Calculated properties

| Compound | System | Method | Formation energy [eV/atom] |
|---|---|---|---|
| C49 TiGe2 | spin polarization neglected | DFT-r2SCAN | -0.4 |